## Li/Y co-doped rocksalt ZnO with 8.33% Li and 8.33% Y on the cation sites, zero stress, one Zn40Li4Y4O48 special quasirandom structure (SQS)
r2SCAN+rVV10 results
mean Zn charge state from Bader partitioning, positive for electron loss: 1.32 e
mean Y charge state from Bader partitioning, positive for electron loss: 2.16 e
mean Li charge state from Bader partitioning, positive for electron loss: 0.90 e
mean O charge state from Bader partitioning, positive for electron loss: -1.36 e

## vacancy-compensated Hf-doped zinc-blende Zn0.67Mg0.33O (Hf on 4.17% and vacancies on 4.17% of cation sites), zero stress, one Zn28Mg16Hf2O48 special quasirandom structure (SQS)
r2SCAN+rVV10 results
mean Zn charge state from Bader partitioning, positive for electron loss: 1.26 e
mean Mg charge state from Bader partitioning, positive for electron loss: 1.73 e
mean Hf charge state from Bader partitioning, positive for electron loss: 2.62 e
mean O charge state from Bader partitioning, positive for electron loss: -1.42 e

## vacancy-compensated Hf-doped zinc-blende ZnO (Hf on 2.08% and vacancies on 2.08% of cation sites), zero stress, one Zn46HfO48 special quasirandom structure (SQS)
r2SCAN+rVV10 results
mean Zn charge state from Bader partitioning, positive for electron loss: 1.28 e
mean Hf charge state from Bader partitioning, positive for electron loss: 2.54 e
mean O charge state from Bader partitioning, positive for electron loss: -1.28 e

## vacancy-compensated Sn-doped zinc-blende ZnO (Sn on 2.08% and vacancies on 2.08% of cation sites), zero stress, one Zn46SnO48 special quasirandom structure (SQS)
r2SCAN+rVV10 results
mean Zn charge state from Bader partitioning, positive for electron loss: 1.28 e
mean Sn charge state from Bader partitioning, positive for electron loss: 2.36 e
mean O charge state from Bader partitioning, positive for electron loss: -1.28 e